First-principles data

HISS gives AgTaW2Mo4 [P4/mmm, tetragonal] a D(E) averaged from about 0.2 eV below to about 0.2 eV above EF of 0.457 states/eV per atom.